According to transition-state theory on ωB97M-V//r2SCAN+rVV10, the ligand transfer F* + AlH(CH3)2 → H* + AlF(CH3)2, which hands H to a top Si atom (originally bonded to 3 O and 1 F) on α-cristobalite SiO<sub>2</sub>(101), θ(F) = 4.9 nm⁻² (A = 1.63 nm² per surface cell) (remark: r2SCAN+rVV10 missed its lab check on barriers; a higher saddle may lie on the way) has a log10 of the reaction rate per free site (s⁻¹) from the gas at 1 Torr and 150 °C of 3.6, a log10 of the reaction rate per free site (s⁻¹) from the gas at 1 Torr and 250 °C of 3.1, a log10 of the reaction rate per free site (s⁻¹) from the gas at 1 Torr and 350 °C of 2.8, a log10 of the rate coefficient in s⁻¹ for crossing the activation barrier from the adsorbed state, 150 °C of 9.5, a log10 of the rate coefficient in s⁻¹ for crossing the activation barrier from the adsorbed state, 250 °C of 10.0 and a log10 of the rate coefficient in s⁻¹ for crossing the activation barrier from the adsorbed state, 350 °C of 10.4. According to transition-state theory on r2SCAN+rVV10, the reaction Co(CO)3(NO) → Co(CO)2(NO)* + CO (neutral ligand's displacement) on hydroxylated monoclinic HfO<sub>2</sub>(-111) surface with terminal and bridging OH densities of 2.3 and 2.3 nm⁻², respectively (lateral cell area of 1.31 nm²) (remark: not checked against measurements; a higher saddle may lie on the way; the products lie above the transition state) has a log10 of the reaction rate per free site in s⁻¹ from the gas at 1 Torr and 100 °C of -2.2, a log10 of the reaction rate per free site in s⁻¹ from the gas at 1 Torr and 200 °C of -1.6, a log10 of the reaction rate per free site in s⁻¹ from the gas at 1 Torr and 300 °C of -1.2 and a log10 of the reaction rate per free site in s⁻¹ from the gas at 1 Torr and 400 °C of -0.9.